Simulation summary

crystal	case	theory	average niobium bond length within a domain [angstrom]	average potassium bond length within a domain [angstrom]	average length of the bonds formed by Nb at the domain boundary [angstrom]	average length of the bonds formed by K at the domain boundary [angstrom]	average bond distance around K in the transition state of domain-wall migration [angstrom]	average bond distance around Nb in the transition state of domain-wall migration [angstrom]
180° domain wall on the (100) plane in tetragonal KNbO3	εxx = εyy = -2%, polar axis along z	r2SCAN+rVV10	2.004	2.824	2.004	2.824	2.824	1.996